First-principles data

1. In2Ga4Sb5P [Cm]: PET-OMAD-S (machine-learned potential) vL (polycrystal) 3.769 km s⁻¹, polycrystalline transverse sound velocity 2.014 km s⁻¹, elastic Debye temperature θD 218.6 K
2. B2 CoGa [Pm-3m, no. 221], under 3 GPa: PET-OMAD-S (machine-learned potential) vL (polycrystal) 5.470 km s⁻¹, polycrystalline transverse sound velocity 2.635 km s⁻¹, elastic Debye temperature θD 393.2 K
3. In4AlN5 [R3m], -4.5% uniaxial strain along [1-100]: DFT-r2SCAN (remark: without LO-TO splitting) highest phonon wavenumber at q = 0 (without LO–TO splitting) 771 1/cm
4. gamma′-TaCo3, -0.75% (001) biaxial strain: EAM (force field) (remark: without LO-TO splitting) highest phonon wavenumber at q = 0 (without LO–TO splitting) 290 1/cm
5. Ti6GaSb [Pm-3, no. 200]: DFT-PBEsol VRH Poisson's ratio 0.320, vL (polycrystal) 5.694 km s⁻¹, polycrystalline transverse sound velocity 2.927 km s⁻¹, elastic Debye temperature θD 383.9 K
6. LuSbO4 [C2/m]: DFT-PBEsol incompressibility 141 GPa
7. Y2NS [R3m]: DFT-PBEsol volume per atom 17 A^3/atom
8. Ti3V3C5N [P4/mmm, no. 123]: MACE-MPA-0 (machine-learned potential) volume per atom 9 A^3/atom